DFT results

SCAN run on fluorite-type Al2Cu in Fm-3m finished: density of states within about 0.4 eV of the Fermi energy = 0.263 states/eV per atom
DFT (PBE) run on GaAl2NAs2 in Imm2, neutral Al on the Ga site, 30-atom simulation cell finished: density of states within about 0.4 eV of the Fermi energy = 0.043 states/eV per atom
revPBE run on SrCuP in P63/mmc, Se substituting for P, 1 in 8 (remark: doubtful) finished: density of states within about 0.4 eV of the Fermi energy = 0.212 states/eV per atom
DFT (PBEsol) run on NbWTe4 in P-6m2 finished: density of states within about 0.4 eV of the Fermi energy = 0.473 states/eV per atom
DFT-LDA run on intermetallic Mg6CuSn in Amm2, In substituting for Mg (site 1 of 4), In doping level: 16.7% finished: density of states within about 0.4 eV of the Fermi energy = 0.344 states/eV per atom
optB88-vdW run on tantalum molybdenum carbide TaMoC2 in P-6m2, neutral H at an interstitial site, 36-atom simulation cell finished: density of states within about 0.4 eV of the Fermi energy = 0.478 states/eV per atom
DFT (PBE) run on hafnium titanium silicide HfTiSi4 in Amm2, neutral Si on the Ti site, 30-atom simulation cell finished: density of states within about 0.4 eV of the Fermi energy = 0.268 states/eV per atom
SCAN run on Ge3C2 in Cm finished: density of states within about 0.4 eV of the Fermi energy = 0.193 states/eV per atom
PBE+D3(BJ) run on TiMoS2Se2 in P-6m2, N substituting for S, 1/8 substitution finished: density of states within about 0.4 eV of the Fermi energy = 0.246 states/eV per atom
DFT-LDA run on iron zinc germanide Fe2ZnGe in P4/mmm finished: density of states within about 0.4 eV of the Fermi energy = 1.125 states/eV per atom, spin polarization around the Fermi energy = -52.25 %, maximum site-projected spin moment = 0.808 μ_B
DFT-LDA run on magnesium iron boride MgFeB4 in P6/mmm finished: density of states within about 0.4 eV of the Fermi energy = 0.516 states/eV per atom, spin polarization around the Fermi energy = -25.38 %, maximum site-projected spin moment = 1.791 μ_B
revPBE run on Si7CGe6 in Cm finished: density of states within about 0.4 eV of the Fermi energy = 0.074 states/eV per atom
r2SCAN meta-GGA run on intermetallic Mo2CuNiAl8 in P4/mmm, neutral Cu on the Mo site (next to 8 Al and 2 Cu), 24-atom simulation cell finished: density of states within about 0.4 eV of the Fermi energy = 0.324 states/eV per atom
DFT (PBEsol) run on VSiC2 in P3m1, P substituting for C (next to 1 Si and 3 V), P doping level: 5.56% finished: density of states within about 0.4 eV of the Fermi energy = 0.495 states/eV per atom, net spin magnetisation per cell = 0.005 μ_B, maximum site-projected spin moment = 0.001 μ_B
PW91 run on fcc silver, substitutional Au, Au doping level: 12.5% (remark: doubtful: the k-mesh, or the interpolation on it, may be too coarse) finished: density of states within about 0.4 eV of the Fermi energy = 0.296 states/eV per atom
DFT (PBE) run on aluminum gallium arsenide AlGa3As4 in Pm-3m finished: density of states within about 0.4 eV of the Fermi energy = 0.474 states/eV per atom
revPBE run on L12 Pt3Fe in Pm-3m, Ru substituting for Fe, 12.5% Ru (remark: not the ground state; doubtful) finished: density of states within about 0.4 eV of the Fermi energy = 1.016 states/eV per atom, spin polarization around the Fermi energy = -29.48 %, net spin magnetisation per cell = 28.67 μ_B, maximum site-projected spin moment = 3.387 μ_B
r2SCAN meta-GGA run on W2MoGe2Si4 in Fmm2, neutral Ge vacancy, 27-atom cell finished: density of states within about 0.4 eV of the Fermi energy = 0.360 states/eV per atom
r2SCAN meta-GGA run on niobium tungsten molybdenum sulfide Nb2WMoS8 in P-6m2, Br substituting for S (site 1 of 4), 1/24 substitution (remark: doubtful) finished: density of states within about 0.4 eV of the Fermi energy = 0.318 states/eV per atom
r2SCAN meta-GGA run on SnSi5C2 in P-42m finished: density of states within about 0.4 eV of the Fermi energy = 0.330 states/eV per atom, highest zone-center phonon frequency of the computed cell = 821.5 cm⁻¹
GFN1-xTB (tight binding) run on Si4Ge3C in P-43m, neutral C on the Si site, 64-atom simulation cell finished: density of states within about 0.4 eV of the Fermi energy = 0.191 states/eV per atom
optB88-vdW run on silver indium telluride (AgInTe2) in R-3m, neutral Te on the Ag site, 28-atom simulation cell finished: density of states within about 0.4 eV of the Fermi energy = 0.439 states/eV per atom
rSCAN run on zirconium tantalum carbide ZrTa2C3 in P-3m1, W substituting for Ta, 1/8 substitution finished: density of states within about 0.4 eV of the Fermi energy = 0.289 states/eV per atom
DFT (PBEsol) run on PdTeSe in P3m1, neutral Te vacancy, 27-atom cell finished: density of states within about 0.4 eV of the Fermi energy = 0.489 states/eV per atom